With optB86b-vdW on r²SCAN geometries, we obtain for dissolved Bi in ZrC (Fm-3m) (rich limits set by the pure elements or spontaneous vacancies, ignoring other compounds) (remark: the same calculation in r2SCAN missed its lab check; this route is in doubt) a Zr-rich equilibrium activation enthalpy of diffusion via V_Zr, with its most stable site as the zero of energy of 11.76 eV and an equilibrium activation energy for diffusion by the Zr vacancy mechanism, relative to its most stable site (C-rich limit) of 9.14 eV.